Calculated properties

When orthorhombic AlGa3BP5 [Imm2] is calculated with GFN1-xTB (tight binding), the lowest zone-center optical phonon frequency (negative if imaginary) is 68.67 cm-1. We ran PBEsol+DMFT on orthorhombic Cu3BaO4 [Cmmm] (biaxially strained by +1% in the (010) plane) and found that its largest screened d-shell local moment in the paramagnetic phase is 0.457 Bohr magnetons, its instantaneous d-shell moment (maximum over sites) is 0.911 Bohr magnetons and its quasiparticle mass enhancement 1/Z is 3.133. When monoclinic Li2CaSiSTe3 [Cm] is calculated with DFT (r2SCAN), the ρ is 3.851 g cm⁻³, the average nearest-neighbor distance ⟨dNN⟩ is 2.445 Å, the lattice parameter a is 8.699 Å, the lattice parameter b is 10.13 Å, the c-axis length is 6.318 Å and the conventional unit-cell parameter β is 129.7 degrees. We ran DFT (r2SCAN) on rhombohedral perovskite AlBiO3 (+2.25% shear deformation between [1-100] and [11-20]) and found that its lowest zone-center optical phonon frequency (negative if imaginary) is 74.29 cm-1, its mean high-frequency relative permittivity is 5.430 and its mean long-wavelength refractive index is 2.330. We ran DFT (r2SCAN) on rhombohedral BiZn2ScO6 [R3] and found that its static dielectric constant ε0 is 20.2. When cubic TaV3N [Pm-3m] is calculated with DFT (r2SCAN), the E_f is -0.54 eV atom⁻¹. We ran v2-sregTM on tetragonal AlMn3V2 [P4/mmm] (remark: doubtful) and found that its magnetization M is 0.51 μ_B/atom. When trigonal ordered Mg0.25Zn0.75Se [P3m1] (in the unit cell of MgZn3S4) is calculated with hybrid DFT (HSE06), the calculated bandgap energy is 3.26 eV. When tetragonal InNiSc2 [P4/mmm] is calculated with DFT (PBEsol), the near-Fermi-level density of states (DOS, window half-width ≈ 0.2 eV) is 0.615 states/eV per atom, the mean carrier speed at the Fermi energy is 4.506 10⁵ m/s, the Voigt–Reuss–Hill shear modulus is 43.11 GPa, the Hill-averaged Young's modulus is 112.0 GPa, the elastic constant C11 is 149.6 GPa and the elastic constant C12 is 54.76 GPa. When rhombohedral BiInLu2O6 [R3] is calculated with DFT (r2SCAN), the E_f is -2.64 eV atom⁻¹. We ran BEEF-vdW on rhombohedral ordered In0.5Ga0.5S0.25Se0.75 [R3m] and found that its E_f is -0.54 eV atom⁻¹. We ran DFT (PBEsol) on cubic BiCu4In4Sb3 [P-43m] (remark: without LO-TO splitting) and found that its highest Γ-point phonon frequency is 157 cm-1. We ran DFT (LDA) on orthorhombic Ga3In2P3TeSe2 [Pmm2] and found that its near-Fermi-level density of states (DOS, window half-width ≈ 0.4 eV) is 0.101 states/eV per atom and its energy relative to the composition-weighted average of In2Ga3P3Se3 and In2Ga3P3Te3 in their Pmm2 forms is -7.387 meV per atom. When orthorhombic Ba3BrCl5 [Amm2] is calculated with DFT (LDA), the calculated bandgap energy is 4.19 eV. When Ag2CdGeSe2S2 [P1] is calculated with hybrid DFT (HSE06), the E_f is -0.43 eV atom⁻¹. We ran DFT (LDA) on orthorhombic CoZrMg [Cmcm] and found that its volume is 17.6 A^3/atom.